Crystal & System & Functional & Remark & Result \\
\hline
thermal ALD of RuSi with RuH2(PF3)4 as the first precursor and SiH4 then H2 as co-reactants on the Ru/Si-terminated (110) face of CsCl-structured RuSi & doses: 10 Pa for 2 s then 100 Pa for 10 s then 100 Pa for 10 s, with 5 s purges & a mean-field microkinetic model on r2SCAN+rVV10//rev-vdW-DF2 (worse than guessing on published processes) & this model missed its lab check; growth from the precursor alone may be false; self-limited growth, off the film's composition; the precursor alone deposits more if its residues can form a compound; growth that counts as self-limited may still rise with the dose & net Ru growth per cycle at 400 °C 9.2 atoms/nm²; net Si growth per cycle at 400 °C 14 atoms/nm² \\
two-step thermal ALD of Ru on Ru(10-15) with a Ru(ethylbenzene)(1,3-CHD) half-cycle followed by the CH3OH half-cycle & doses: 10 Pa for 2 s then 100 Pa for 10 s, with 5 s purges, PhEt: ethylbenzene, chd: 1,3-cyclohexadiene & a mean-field microkinetic model on optB88-vdW//rev-vdW-DF2 (worse than guessing on published processes) & this model missed its lab check; every site acts as a step edge in the model; the precursor already loosens a ligand as it lands; the model has no sink for the precursor's carbon, so any that stays limits growth; self-limited growth, with solid C favoured; not yet steady & net Ru growth per cycle at 100 °C 0.59 atoms/nm² \\